Calculated properties

| formula | space group | method | result |
|---|---|---|---|
| orthorhombic SrSn₂Cl₆ (strontium tin chloride) | #38 | r2SCAN+rVV10 | mass per unit volume 3.77 g/cc; cohesive energy of the solid 3.65 eV atom⁻¹ |
| cubic K₂UTcO₆ (potassium uranium technetium oxide) | #225 | r2SCAN | mass per unit volume 6.16 g/cc; E_compound − E_competing phases -20 meV per atom |
| orthorhombic LiCe₂Cu₂Si₃ (lithium cerium copper silicide) | #63 | r2SCAN | mass per unit volume 5.65 g/cc; E_compound − E_competing phases 39 meV per atom; cohesive energy of the solid 4.48 eV atom⁻¹; total DOS at the Fermi energy 0.35 per eV per atom |
| monoclinic PbGeTe₂ | #8 | r2SCAN+rVV10 | mass per unit volume 7.25 g/cc; E_compound − E_competing phases 43 meV per atom; cohesive energy of the solid 3.28 eV atom⁻¹ |